DFT results

rev-vdW-DF2 gives cyclo[C(CH2CH2)CHCHCHCH] adsorbed on Mo(110) a minimum bond length from adsorbed-species carbon to surface molybdenum of 2.24 Å, a minimum bond length from adsorbed-species hydrogen to surface molybdenum of 2.12 Å and a length of the longest C-C bond within the adsorbed species of 1.54 Å.